| compound | system | theory | remark | work function of the uncoated surface [eV] |
|---|---|---|---|---|
| adsorbate-free Cu(111) surface | ordered monolayer of the thiol C6H5F9S (R-SH → RS* + ½ H2, R = 1H,1H,2H,2H-perfluorohexyl), areal density 3.64 nm⁻², 2-molecule supercell | rev-vdW-DF2 | not checked against measurements | 5.05 |